DFT results

V<sub>4</sub>Nb [R-3m, no. 166], at 12 GPa | GGA-PBEsol | D(E) averaged from about 0.2 eV below to about 0.2 eV above E<sub>F</sub> 1.565 states/eV per atom
Nb<sub>3</sub>Ti<sub>2</sub>Mo<sub>4</sub> [P-3m1, no. 164] | WC (remark: doubtful) | D(E) averaged from about 0.2 eV below to about 0.2 eV above E<sub>F</sub> 1.033 states/eV per atom
MgAgAl [Cmcm, no. 63] | HSE | D(E) averaged from about 0.2 eV below to about 0.2 eV above E<sub>F</sub> 0.257 states/eV per atom
TiW<sub>2</sub>Al<sub>2</sub> [P4/mbm, no. 127] | r²SCAN | D(E) averaged from about 0.2 eV below to about 0.2 eV above E<sub>F</sub> 0.318 states/eV per atom
BaCoNiP<sub>2</sub> [I-4m2, no. 119] | r²SCAN | D(E) averaged from about 0.2 eV below to about 0.2 eV above E<sub>F</sub> 0.576 states/eV per atom | spin polarization near E<sub>F</sub> 13.39 % | highest spin magnetic moment among all atomic sites 1.126 Bohr magnetons
TiWCoCu [Pmmm, no. 47], -1% uniaxial strain along [001] | HSE | D(E) averaged from about 0.2 eV below to about 0.2 eV above E<sub>F</sub> 0.621 states/eV per atom | Fermi-surface average of v<sub>F</sub> 4.613 10⁵ m/s
Ru<sub>4</sub>NiPdAl<sub>4</sub> [Amm2, no. 38], -1% uniaxial strain along [001] | GGA-PBEsol | D(E) averaged from about 0.2 eV below to about 0.2 eV above E<sub>F</sub> 1.083 states/eV per atom | ΔE vs. the undeformed cell 0.500 meV atom⁻¹ | σ (uniaxial, tension positive) -1.303 GPa
Mo<sub>3</sub>Cu [Pm-3n, no. 223] | AM05 (remark: doubtful: the average over energy may be far from the value at the Fermi level itself, and can even change the other way) | D(E) averaged from about 0.2 eV below to about 0.2 eV above E<sub>F</sub> 0.773 states/eV per atom
Ru<sub>3</sub>Rh<sub>2</sub>Al<sub>5</sub> [P2/m, no. 10], on the lattice of Ru3Ni2Al5 | HSE | D(E) averaged from about 0.2 eV below to about 0.2 eV above E<sub>F</sub> 0.255 states/eV per atom
Cu3Au-type MnNi<sub>3</sub>, -1% uniaxial strain along [001] | HISS (remark: doubtful: the run may have ended in a false, metastable or unconverged electronic or spin state) | D(E) averaged from about 0.2 eV below to about 0.2 eV above E<sub>F</sub> 0.290 states/eV per atom | spin polarization near E<sub>F</sub> -26.14 % | ΔE vs. the undeformed cell 0.035 meV atom⁻¹ | σ (uniaxial, tension positive) -0.490 GPa
AuCuCoSn [P3m1], at 15 GPa | GGA-PBEsol | D(E) averaged from about 0.2 eV below to about 0.2 eV above E<sub>F</sub> 0.594 states/eV per atom | Fermi-surface average of v<sub>F</sub> 3.734 10⁵ m/s | unscreened plasma energy averaged over polarisation directions 4.254 eV | intraband plasma energy for polarisation parallel to the basal plane 4.530 eV | Drude plasma energy ħω_p along the c axis 3.640 eV | direction-averaged ρλ 11.64 10⁻¹⁶ Ω m²
Fe6ZnGe [P4/mmm] | OFR2 | D(E) averaged from about 0.2 eV below to about 0.2 eV above E<sub>F</sub> 0.435 states/eV per atom | spin polarization near E<sub>F</sub> -44.25 % | highest spin magnetic moment among all atomic sites 2.511 Bohr magnetons